Simulation summary

[SG4] Ge2Mo3Si4 [I4/mmm, No. 139]: bulk modulus = 210 GPa
[LDA] rhombohedral perovskite CuLaO3, S-for-O substitution, 1 out of 24 (remark: doubtful: it includes the strain energy of another functional's geometry): energy of substitution = 3.3 eV
[r2SCAN+SOC] C3SiTiW(11-20) slab [P3m1, No. 156], 9.5 Å thin film: DOS near E_F (about ±0.2 eV) = 0.292 states/eV per atom
[r2SCAN+D3(BJ)] Al3Ga2Mg2(100) slab [C2/m, No. 12], 14.2 Å thin film: DOS near E_F (about ±0.2 eV) = 0.337 states/eV per atom